We ran the Bethe-Salpeter equation (on r²SCAN's bands, from G0W0's gap) on rubidium pentafluoroantimonate (space group Cmcm) (gap: G0W0) and found that its calculated photon energy of the first bright exciton (counted from G0W0's gap) is 6.44 eV.

When Li2TiBr6 (space group P-31m) (gap: G0W0) is calculated with the Bethe-Salpeter equation (on r²SCAN's bands, from G0W0's gap), the calculated photon energy of the first bright exciton (counted from G0W0's gap) is 2.52 eV.

When Al5AsO9 (space group Cmc2_1) (gap: G0W0) is calculated with the Bethe-Salpeter equation (on r²SCAN's bands, from G0W0's gap), the calculated photon energy of the first bright exciton (counted from G0W0's gap) is 6.01 eV.